DFT results

Q: What does r2SCAN+rVV10 give for monoclinic In4Al2S9 [P2_1]?
A: The net spin moment is 0.00 Bohr magnetons per atom.

Q: What does r2SCAN+rVV10 give for tetragonal GdBi31O16Se32 [P4mm]?
A: The exfoliation energy is 34.0 meV Å⁻².

Q: What does an optimally tuned hybrid (PBE-based) give for monoclinic LuYO2(O2) [Cm]?
A: The optimally tuned α_SR is 34.0 % and the Wannier function spread (tuning orbital) is 1.97 Å².

Task: estimate the r2SCAN result for the (100) face of tetragonal CsSr3Zn3Si20 [P4_2/mmc].
Answer: E_surf 0.92 J/m²

Task: estimate the HSE06 result for orthorhombic Na2Ge2O5 [Ima2].
Answer: calculated band gap 2.16 eV

Q: What does r2SCAN+rVV10 give for monoclinic ScAsO4 [P2_1/c]?
A: The E_form is -2.43 eV per atom.

Task: estimate the r2SCAN result for cubic Mn8Co15AuSn8 [F-43m].
Answer: mass per unit volume 9.47 g/cm^3, energy relative to competing phases 13 meV per atom, cohesive energy E_c 4.07 eV per atom and total density of states (TDOS) at E_F 0.31 per eV per atom

Task: estimate the r2SCAN+rVV10 result for orthorhombic ZnGa2SnN4 [Pmn2_1].
Answer: calculated band gap 1.23 eV